{"compound": "RbAu2PSe4", "space_group": "I222", "system": "(100) surface, 12.8 Å film", "method": "HISS", "ionisation energy [eV]": 5.74}